Computed values

We ran r2SCAN on CaIr2Sb2 in P4/nmm and found that its average volume per atom is 21 Å³/atom. We ran r2SCAN on MgPt8In2 in Immm and found that its average atomic basin volume of magnesium from Bader analysis is 4.9 Å³, its average atomic basin volume of platinum from Bader analysis is 18.7 Å³ and its average atomic basin volume of indium from Bader analysis is 15.0 Å³. We ran r²SCAN+rVV10 on orthorhombic Ba4 S2 Sb1 in Cmcm and found that its heat of formation is -1.8 eV atom⁻¹. When Hf2N2Te in Immm is calculated with r2SCAN, the heat of formation is -1.6 eV atom⁻¹. We ran r2SCAN on Ca3MgPd4 in P4/mmm and found that its real part of the dielectric constant at a wavelength of 633 nm is -11 and its imaginary dielectric function ε2(633 nm) is 8.5. When the Mössbauer signal from 121Sb nuclei in monoclinic P2 Sb1 Sc6 Se3 in C2/m is calculated with r2SCAN, the antimony isomer shift referenced to InSb is 1.45 mm/s, the quadrupole coupling eQV_zz at the Sb site is 0.68 mm/s, the Vzz(Sb) is -1.55 ×10²¹ V/m² and the EFG asymmetry (Sb) is 0.09. We ran r2SCAN on tetragonal Ca1 Mg6 Zr1 in P4/mmm and found that its bulk modulus B is 41 GPa. We ran r²SCAN+rVV10 shifted to the HSE06 gap on tetragonal Pb4 S5 Sn1 in I4/mmm and found that its refractive index perpendicular to the c axis at 589 nm is 4.59 and its real part of the refractive index for E ∥ c at 589 nm is 4.60. We ran r2SCAN on orthorhombic Ge4 La3 Pt2 Rh2 in Immm and found that its ε2^inter(0.5 eV) is 48, its ε2^inter(0.75 eV) is 32, its ε2^inter(1 eV) is 36, its ε2^inter(1.25 eV) is 23, its ε2^inter(1.5 eV) is 17 and its ε2^inter(2 eV) is 12. We ran r2SCAN on Mn2Fe in Cmcm and found that its abs. cross section per particle volume (small sphere in water, 400–700 nm) is 15 μm²/μm³ and its abs. cross section per particle volume (small sphere in water, 700–1350 nm) is 4.9 μm²/μm³. We ran r²SCAN+U on monoclinic Ca2 Mn1 O6 Ti1 in P2₁/c and found that its average atomic basin volume of calcium from Bader analysis is 11.1 Å³, its average atomic basin volume of manganese from Bader analysis is 6.5 Å³, its average atomic basin volume of titanium from Bader analysis is 6.7 Å³ and its average atomic basin volume of oxygen from Bader analysis is 12.0 Å³. When tetragonal Ag1 Pd2 Tl1 in P4/mmm is calculated with r2SCAN, the ε2^inter(0.5 eV) is 70, the ε2^inter(0.75 eV) is 111, the ε2^inter(1 eV) is 57, the ε2^inter(1.25 eV) is 32, the ε2^inter(1.5 eV) is 21 and the ε2^inter(2 eV) is 20. When monoclinic Ba2 Fe1 O5 Sc1 in P2₁/m is calculated with HSE06, the calculated minimum direct band gap is 4.02 eV. When triclinic Mo2 Ru1 Se4 in P1̄ is calculated with r2SCAN, the energy separation ΔE to the next valence band is 0.00 eV. When rhombohedral Pu2 Zn17 in R3̄m is calculated with r2SCAN, the second-order elastic constant C11 is 171 GPa, the second-order elastic constant C12 is 56.1 GPa, the second-order elastic constant C13 is 46.3 GPa, the second-order elastic constant C33 is 178 GPa, the second-order elastic constant C44 is 58.4 GPa and the second-order elastic constant C14 is -2.3 GPa. We ran r2SCAN on trigonal Cr1 Fe1 Mn1 in P3m1 and found that its real part of the dielectric constant at a wavelength of 633 nm is 5.5 and its imaginary dielectric function ε2(633 nm) is 28.